Calculated properties

formula  case  theory  result
subsurface interstitial H under the ferromagnetic Ni(100) surface  1.8 H atoms/nm², most stable site up to 2.15 Å deep  rev-vdW-DF2  H height above the topmost atoms of the clean surface -1.71 Å; shortest H–Ni distance 1.77 Å; H Bader charge -0.15 e; change in the slab's magnetic moment -0.7 Bohr magnetons
Si-terminated tetragonal MoSi₂(112) with H substituted for one first-layer Si atom  vacancy formation included, H at the side of the vacancy  rev-vdW-DF2  H height above the topmost atoms of the clean surface 0.26 Å; H offset from the lattice site 2.00 Å; shortest H–Si distance 1.64 Å; shortest H–Mo distance 1.92 Å; H Bader charge -0.53 e; maximum relaxation distance of any host atom 0.65 Å